Ga1 In1 O4 Zn1 (R3m, rhombohedral), point defect Hf(Zn), ordered model, charge +2, no free-carrier scattering, 1e20 defects/cm³, averaged over directions | r²SCAN + T-matrix and Boltzmann transport (remark: this method missed its lab check on dopants that give free carriers; the real, disordered material conducts heat much less well) | lattice thermal conductivity at 300 K (with only the defect's mass change) 19.5 W/(m K)
B1 MgO, point defect Co(Mg), neutral, 3 unpaired electrons, 1e20 defects/cm³ | HSE06 (partly with r²SCAN force constants) + T-matrix and Boltzmann transport (remark: the same calculation in r2SCAN missed its lab check; leaves out scattering by the defect's spin or reorientation) | lattice thermal conductivity at 300 K (with only the defect's mass change) 47.5 W/(m K) | lattice thermal conductivity at 300 K (with only the defect's force-constant change) 53.1 W/(m K)
bixbyite In2O3 (Ia-3, cubic), point defect Au(In), S6-symmetric In site, charge +2, no free-carrier scattering, 1e20 defects/cm³ | PBEsol (partly with r²SCAN force constants) + T-matrix and Boltzmann transport (remark: the same calculation in r2SCAN missed its lab check on dopants that give free carriers) | lattice thermal conductivity at 300 K (with only the defect's mass change) 11.8 W/(m K)
wurtzite AlN, point defect Si(i), charge +4, no free-carrier scattering, 1e20 defects/cm³ | HSE06 (partly with r²SCAN force constants) + T-matrix and Boltzmann transport (remark: the same calculation in r2SCAN missed its lab check on dopants that give free carriers; the defect's scattering is probably a little low; rough, as an atom is too loosely held to be harmonic) | lattice thermal conductivity at 300 K (perpendicular to c) 105 W/(m K) | lattice thermal conductivity at 300 K (along c) 103 W/(m K)
3C-SiC (F-43m), interstitial Fe, charge +2, no free-carrier scattering, 1e20 defects/cm³ | PBEsol (partly with r²SCAN force constants) + T-matrix and Boltzmann transport (remark: the same calculation in r2SCAN missed its lab check on dopants that give free carriers; the defect's scattering is probably a little low; may not be converged in the phonon mesh) | lattice thermal conductivity at 300 K (with only the defect's force-constant change, as if it had no mass) 327 W/(m K)
cubic GaP, point defect Hf(Ga), charge +1, no free-carrier scattering | HSE06 (partly with r²SCAN force constants) + T-matrix and Boltzmann transport (remark: the same calculation in r2SCAN missed its lab check on dopants that give free carriers; the defect's scattering is probably a little low; from a small supercell, whose images affect the defect strongly) | lattice thermal conductivity at 300 K (1e17 defects/cm³) 112 W/(m K) | lattice thermal conductivity at 300 K (1e18 defects/cm³) 98.5 W/(m K) | lattice thermal conductivity at 300 K (1e19 defects/cm³) 65.5 W/(m K) | lattice thermal conductivity at 300 K (1e20 defects/cm³) 32.4 W/(m K) | lattice thermal conductivity at 300 K (1e21 defects/cm³) 12.8 W/(m K)
C (Fd-3m), Y on C's site, charge -1, no free-carrier scattering | PBEsol (partly with r²SCAN force constants) + T-matrix and Boltzmann transport (remark: the same calculation in r2SCAN missed its lab check on dopants that give free carriers; rough, as it's largely extrapolated to long waves; from a small supercell, whose images affect the defect strongly) | lattice thermal conductivity at 300 K (1e21 defects/cm³) 73.9 W/(m K)
zinc blende InP, point defect Na(In), charge -2, no free-carrier scattering, 1e20 defects/cm³ | r²SCAN + T-matrix and Boltzmann transport (remark: this method missed its lab check on dopants that give free carriers) | lattice thermal conductivity at 300 K (with only the defect's mass change) 34.9 W/(m K)